{"formula": "cubic antifluorite K2IrCl6", "xc": "r2SCAN+rVV10", "net magnetic moment [μB per atom]": 0.1}
{"formula": "RbZn4As3", "sg": "P6_3/mmc, no. 194", "xc": "r2SCAN+rVV10", "net magnetic moment [μB per atom]": 0.0}
{"formula": "CsHSO4 (cesium hydrogen sulfate)", "sg": "P1, no. 1", "xc": "PBEsol", "net magnetic moment [μB per atom]": 0.0}
{"formula": "KCuHgI4", "sg": "I-4", "xc": "r2SCAN+rVV10", "net magnetic moment [μB per atom]": 0.0}
{"formula": "As2Te3", "sg": "Cc", "xc": "rev-vdW-DF2", "net magnetic moment [μB per atom]": 0.0}
{"formula": "LiPaO3", "sg": "I41/amd", "xc": "PBE", "net magnetic moment [μB per atom]": 0.0}
{"formula": "UFe2C2", "sg": "P-3m1, no. 164", "xc": "r2SCAN", "net magnetic moment [μB per atom]": 0.0}
{"formula": "Mg6Ni3Cu", "sg": "R32, no. 155", "xc": "r2SCAN", "net magnetic moment [μB per atom]": 0.0}